Calculated properties

gallium niobate [C2/m] / DFT (LDA) / calculated band-gap energy 3.51 eV
rutile tin dioxide [P4₂/mnm], (100) plane strained biaxially by +3%, remaining dimensions unchanged / M08-SO / calculated band-gap energy 5.34 eV [experiment: unstrained SnO2 (tetragonal, P42/mnm): band gap = 3.6 eV]